Simulation summary

Q: What does PBE0-D3(BJ)//ωB97X-D3(BJ) give for an intermediate of the gas-phase ligand exchange Ir(acac)(CO)2 + SiH3N(CH3)2 → Ir(N(CH3)2)(CO)2 + SiH3OC(CH3)(CHC(CH3)(O)) (singlet, with both the old and the new bonds; acac: acetylacetonate) (remark: not checked against measurements)?
A: The enthalpy at 298 K relative to the separated reactants is 9.2 kJ/mol.

Task: estimate the PW6B95-D3(BJ)//ωB97X-D3(BJ) result for the reactant complex of the gas-phase oxidative addition NiCl2 + H2O → NiH(OH)Cl2 (triplet) (remark: not checked against measurements).
Answer: enthalpy at 298 K relative to the separated reactants -75.6 kJ/mol